DFT results

PET-OMat-S (machine-learned potential) predicts that the Ta2W3(11-20) surface (R-3m) (9.0 Å film) has an E_surf of 2.91 J/m^2. HLE17 predicts that Sn substituting for P in RbPS3 (Immm) (1 in 8) (remark: doubtful) has a M_tot per cell of 1.002 μ_B. PBEsol predicts that a (10-10) film of HfAgZn (about 13 Å thick (on the ordered crystal's own axes)) has an electronic DOS in a window of about ±0.2 eV centered on the Fermi energy of 0.764 states/eV per atom. HISS+SOC gives the HgZn2S2Se(11-20) surface (P3m1) (9.9 Å film) a calculated minimum direct band gap of 2.663 eV.